Task: estimate the LAK on r2SCAN geometries result for an O atom (bonded to 3 In and 1 Ga at 2.03 to 2.21 Å) in a-InGaO (In:Ga = 2:1) (pristine, quenched model 5) (remark: such values missed their lab check; a learned potential made the glass).
Answer: ¹⁷O C_Q -1.69 MHz

Task: estimate the HSE06 on r2SCAN geometries result for an O atom (bonded to 1 In and 2 Ga; 2.73 Å from the defect) at an O vacancy (charge +2; the missing O was bonded to 2 In, 1 Ga and 1 Zn; nearest metals In at 2.5 Å, Zn at 2.5 Å, In at 2.6 Å, Ga at 3.1 Å and Ga at 3.1 Å) in In-Ga-Zn oxide (amorphous, 3:2:1 metal atomic ratio) (remark: such values missed their lab check; a learned potential made the glass).
Answer: ¹⁷O C_Q 4.42 MHz

Task: estimate the HSE06 on r2SCAN geometries result for an O atom (bonded to 2 Ga and 1 Zn; 3.31 Å from the defect) at an O vacancy (charge +2; the missing O was bonded to 2 Ga and 1 Zn; nearest metals Zn at 2.2 Å, In at 2.5 Å, Ga at 2.7 Å, Ga at 3.0 Å and Zn at 3.2 Å) in In-Ga-Zn oxide (amorphous, 2:3:1 metal atomic ratio) (remark: such values missed their lab check; a learned potential made the glass).
Answer: ¹⁷O C_Q 5.89 MHz

Q: What does LAK on r2SCAN geometries give for an O atom (bonded to 2 Ga and 1 Zn; 3.06 Å from the defect) at an O vacancy (charge 0; the missing O was bonded to 2 Ga and 1 Zn; nearest metals Ga at 1.5 Å, Ga at 1.6 Å, Zn at 3.3 Å, Ga at 3.3 Å and Ga at 3.5 Å) in a-GaZnO (Ga:Zn = 2:1) (remark: such values missed their lab check; a learned potential made the glass)?
A: The ¹⁷O C_Q is 3.37 MHz.

Q: What does HSE06 on r2SCAN geometries give for an O atom (bonded to 3 Ga; 2.95 Å from the defect) at an O vacancy (charge +2; the missing O was bonded to 1 Ga and 2 Zn; nearest metals Zn at 2.5 Å, Zn at 2.5 Å, Ga at 2.8 Å, Ga at 3.1 Å and Ga at 3.4 Å) in a-GaZnO (Ga:Zn = 1:1) (remark: such values missed their lab check; a learned potential made the glass; includes a lasting rearrangement of the glass)?
A: The ¹⁷O C_Q is 6.19 MHz.